Simulation summary

Q: What does HSE06 give for LuAuAg (I4mm)?
A: The cell volume per atom is 20.3 Å^3/atom.